Computed values

When the etch step (*Si)SiH2(OH) + H2O(g) → *SiH + SiH2(OH)2(g) (H2O breaking the last Si-Si back bond) on H-Si(111) surface with each top Si atom singly terminated (1.15 nm² cell) is calculated with transition-state theory on HSE06-D3(BJ)//r2SCAN+rVV10 with a CCSD(T) cluster correction (remark: r2SCAN+rVV10 missed its lab check on barriers), the log10(r/s⁻¹) for barrier crossing per vacant site from the gas at 1 Torr and 25 °C is -18.4, the log10(r/s⁻¹) for barrier crossing per vacant site from the gas at 1 Torr and 250 °C is -9.6, the log10(r/s⁻¹) for barrier crossing per vacant site from the gas at 1 Torr and 600 °C is -4.7, the decadic logarithm of the barrier-crossing rate constant in s⁻¹ from the adsorbed state at 25 °C is -13.8, the decadic logarithm of the barrier-crossing rate constant in s⁻¹ from the adsorbed state at 250 °C is -3.0 and the decadic logarithm of the barrier-crossing rate constant in s⁻¹ from the adsorbed state at 600 °C is 2.7.

When S at the Σ3 (112)[1-10] symmetric tilt grain boundary in fcc Rh (1.41 solute atoms per nm²) is calculated with PBEsol (remark: the same calculation in r2SCAN missed its lab check), the energy change on moving the solute from its most stable bulk Rh site to the most stable segregation site (negative if bound) is -1.33 eV.

When Li/P co-substituted wurtzite AlN with cation-site fractions of 12.5% Li and 12.5% P (stress-free, one quasi-random Al36Li6P6N48 cell, single domain) is calculated with LDA (remark: not checked against measurements), the 33 component of the piezoelectric stress tensor e is 1.84 C/m2, the 31 component of the piezoelectric stress tensor e is -0.70 C/m2, the 15 component of the piezoelectric stress tensor e is -0.41 C/m2 and the thin-film piezoelectric stress constant e31,f (clamped) is -1.49 C/m2.

When randomly placed interstitial C atoms in RuAl (space group #221) (6.1 per 100 lattice sites) is calculated with r2SCAN on PBEsol geometries, the Fermi-level DOS per atom is 0.50 states/(eV atom).

When an isolated pair of neutral Sr and Sn atoms (lowest electronic state found, positive if the Sn end is positive) is calculated with scalar-relativistic r2SCAN, the dipole moment at a separation of 2.2 Å is -4.53 D, the dipole moment at a separation of 2.4 Å is -6.11 D, the dipole moment at a separation of 2.6 Å is -3.45 D and the dipole moment at a separation of 2.8 Å is -4.05 D.

We ran r2SCAN-D4/SMD//B3LYP-D4 on the aqueous cleavage of the Si-O bond of Si(OSi(OH)3)(OH)2-OSi(OH)3 (a cluster model of SiO2) by HF with H3O⁺ (3 further explicit waters, etchant at 1 mol/L, its parts already together, associative path) (remark: this method missed its lab check; in ωB97M-V/SMD it lies below a neighboring minimum, so is no barrier from that side) and found that its G_rel of the 2nd TS (H transfer, 25 °C, reference: reactants at infinite separation) is 32.6 kJ mol⁻¹ and its G_rel of the 3rd TS (H transfer, T = 25 °C, zero at separated reactants) is 31.1 kJ mol⁻¹.

We ran r2SCAN on a Zn atom (bonded to 3 O; to 4 O without the defect; 3.93 Å from the defect) at interstitial H (charge -1; as a hydroxyl; nearest metals Zn at 2.4 Å, In at 2.4 Å, In at 2.8 Å, Zn at 3.0 Å and In at 3.0 Å) in amorphous In-Zn-O with In:Zn = 1:2 (remark: such values missed their lab check; a learned potential made the glass; it may ionize in a larger cell; metals trap two of the electrons, and in HSE06 such forms are almost never as stable as charge +1) and found that its electric quadrupole interaction constant C_Q(⁶⁷Zn) is 11.0 MHz and its asymmetry ηQ of the quadrupole coupling tensor is 0.68.

We ran r2SCAN on a Zn atom (bonded to 4 O at 1.90 to 2.08 Å) in a-InGaZnO (In:Ga:Zn = 1:3:6) (defect-free, quenched sample 3) (remark: such values missed their lab check; a learned potential made the glass) and found that its electric quadrupole interaction constant C_Q(⁶⁷Zn) is -16.4 MHz and its asymmetry ηQ of the quadrupole coupling tensor is 0.69.